Computed values

[DFT (PBEsol)] AgAu2 (space group Immm), (010) surface, 6.1 Å film: work function = 4.99 eV
[DFT (PBE)] Ga6AsP2Sb3 (space group P31m), (10-10) surface, 18.7 Å film: electron affinity = 4.24 eV
[DFT (PBEsol)] GeSiO4 (space group C2221), neutral O interstitial, 24-atom cell, from the pure elements: formation energy = 1.76 eV
[DFT (PBEsol)] HfTiSi2 (space group Pmn21), Zr substituting for Hf, 25% Zr: density of states within about 0.4 eV of the Fermi level = 0.349 states/eV per atom
[DFT (PBE)] α-Ti (space group P63/mmc): lattice constant a = 2.937 Å, lattice constant c = 4.646 Å; vs lab value: a = 2.95, c = 4.71 Å (hcp)
[rev-vdW-DF2] NbWS2Te2 (space group Cm), sheet, 2 layers: calculated band gap = 0.00 eV
[PBE+D3] CdS6Zn5 (space group P3m1), neutral zinc monovacancy (VZn) (site 3 of 5), relative to the pure elements, supercell of 36 atoms (remark: doubtful: it includes the strain energy of another functional's geometry): formation energy = 4.05 eV
[DFT (PBEsol)] aluminium niobate (space group Pnc2): lattice constant a = 4.822 Å, lattice constant b = 4.601 Å, lattice constant c = 5.445 Å
[DFT (PBEsol)] ordered Sc0.75In0.25N (space group C2/m), (010) face, t_film = 8.0 Å: ionization energy = 3.82 eV
[PET-OMAD-S (machine-learned potential)] BC5Li (space group Amm2): volume = 9.0 Å³/atom
[DFT (PBE)] yttrium(III) chloride (space group C2/m), nanosheet, 1L: ionization energy = 8.35 eV
[r2SCAN+D3(BJ)] PtS2Se2Zr (space group Pm), nanosheet, 2 monolayers (remark: doubtful): electron affinity = 4.96 eV
[DFT (PBE)] AlAs5Ga2In2 (space group P1) (remark: doubtful: it includes the strain energy of another functional's geometry): energy of mixing from In2Ga3As5 and In2Al3As5 in the C2 structure = 0.930 meV/atom
[r2SCAN meta-GGA] Cd6SSe5 (space group R3): lattice constant a = 7.465 Å, lattice constant c = 21.07 Å
[DFT (PBEsol)] CdHgSeTe (space group R3m) (remark: doubtful): shear modulus (Hill average) = 12.86 GPa, Young's modulus (Hill average) = 35.25 GPa, elastic constant C11 = 65.39 GPa, elastic constant C12 = 37.93 GPa, elastic constant C13 = 31.87 GPa, elastic constant C33 = 74.49 GPa
[DFT (PBE)] C2SiTi (space group P63mc): shear modulus (Hill average) = 75.20 GPa, Young's modulus (Hill average) = 197.8 GPa, elastic constant C11 = 331.2 GPa, elastic constant C12 = 108.6 GPa, elastic constant C13 = 93.59 GPa
[RPBE] AlGaO6Sc2 (space group R3), tin-on-gallium substitution (SnGa), 1/4 substitution: net spin moment of the cell = 1 μB, largest spin moment on one atom = 0.263 μB
[r2SCAN0] scandium aluminate (space group R3c): calculated band gap = 7.78 eV
[PET-OMat-S (machine-learned potential)] CGeSn2 (space group R3m): shear modulus (Hill average) = 29.46 GPa, Young's modulus (Hill average) = 76.24 GPa, elastic constant C11 = 95.63 GPa, elastic constant C12 = 42.07 GPa, elastic constant C13 = 39.55 GPa, elastic constant C33 = 124.4 GPa
[PET-MAD-S 1.6 (machine-learned potential)] monazite-type strontium chromate, (001) face, t_film = 3.4 Å: surface energy = 0.41 J/m2
[DFT (PBEsol)] InAlPAs (space group Cc), (010) surface, 4.1 Å film: electron affinity = 3.74 eV
[DFT (PBEsol)] As4Ga3In3Sb2 (space group P3m1), germanium-on-antimony substitution (GeSb) (next to 4 Ga), 1/6 substitution (remark: doubtful): calculated gap between filled and empty levels = 0.000 eV
[MACE-MPA-0 (machine-learned potential)] Al2As5Ga2In (space group R3m): elastic constant C44 = 24.72 GPa, Poisson's ratio (Hill average) = 0.310, Vickers hardness (empirical estimate) = 4.372 GPa
[SCAN] chromium sesquisulfide (space group R-3), neutral boron interstitial (B_{i}), 30-atom supercell, Cr-rich conditions (remark: doubtful: it includes the strain energy of another functional's geometry): formation energy = 3.14 eV